According to r2SCAN meta-GGA, orthorhombic VNiPd [No. 59] has an enthalpy of formation of -0.23 eV per atom.

At the r2SCAN meta-GGA level, orthorhombic CuAl3O6 [No. 33] shows an enthalpy of formation of -2.58 eV per atom.

At the r²SCANh level, LiZn7V7O24(SO4) [P1] shows an enthalpy of formation of -2.18 eV per atom.

At the HSE06 hybrid DFT level, LiCuZnTe2 [R3m] shows an enthalpy of formation of -0.61 eV per atom.

At the r2SCAN meta-GGA level, cubic ordered NiCuGa0.25Al1.75 [No. 215] shows an enthalpy of formation of -0.43 eV per atom.

At the r2SCAN meta-GGA level, orthorhombic Hf4C3O [No. 65] shows an enthalpy of formation of -1.56 eV per atom.

At the r2SCAN meta-GGA level, Zr26N27 [Fm-3m] shows an enthalpy of formation of -1.93 eV per atom.

At the r²SCAN+U level, tetragonal Zn2VF6 [No. 136] shows an enthalpy of formation of -2.73 eV per atom.